DFT-r2SCAN predicts that CaAg3Al in P63/mmc has an imaginary dielectric function ε_2 (interband only) at 0.5 eV of 62, an imaginary dielectric function ε_2 (interband only) at 0.75 eV of 49, an imaginary dielectric function ε_2 (interband only) at 1 eV of 58, an imaginary dielectric function ε_2 (interband only) at 1.25 eV of 35, an imaginary dielectric function ε_2 (interband only) at 1.5 eV of 26 and an imaginary dielectric function ε_2 (interband only) at 2 eV of 12. DFT-r2SCAN gives Lu2OsAg in Fm-3m, no. 225 an imaginary dielectric function ε_2 (interband only) at 0.5 eV of 2.1, an imaginary dielectric function ε_2 (interband only) at 0.75 eV of 5.8, an imaginary dielectric function ε_2 (interband only) at 1 eV of 22, an imaginary dielectric function ε_2 (interband only) at 1.25 eV of 44, an imaginary dielectric function ε_2 (interband only) at 1.5 eV of 27 and an imaginary dielectric function ε_2 (interband only) at 2 eV of 12. DFT-r2SCAN predicts that Y2Pd3AlSi4 in P-4m2, no. 115 has an imaginary dielectric function ε_2 (interband only) at 0.5 eV of 49, an imaginary dielectric function ε_2 (interband only) at 0.75 eV of 30, an imaginary dielectric function ε_2 (interband only) at 1 eV of 26, an imaginary dielectric function ε_2 (interband only) at 1.25 eV of 21, an imaginary dielectric function ε_2 (interband only) at 1.5 eV of 15 and an imaginary dielectric function ε_2 (interband only) at 2 eV of 17. DFT-r2SCAN predicts that CaScMg4 in C2/m, no. 12 has an imaginary dielectric function ε_2 (interband only) at 0.5 eV of 80, an imaginary dielectric function ε_2 (interband only) at 0.75 eV of 50, an imaginary dielectric function ε_2 (interband only) at 1 eV of 34, an imaginary dielectric function ε_2 (interband only) at 1.25 eV of 21, an imaginary dielectric function ε_2 (interband only) at 1.5 eV of 19 and an imaginary dielectric function ε_2 (interband only) at 2 eV of 19.